DFT results

At the HSE06-D3(BJ) on r²SCAN+rVV10 geometries level, one O2 molecule on free-standing monolayer h-BN with a triangular 16-atom hole (ten B and six N) whose 12 rim atoms are replaced by O (after relaxation the defect differs on its two sides, one called upper) (remark: r2SCAN+rVV10 missed its lab check on the few such cases measured) shows an E_ads,phys (upper side, < 0 if bound) of -0.069 eV.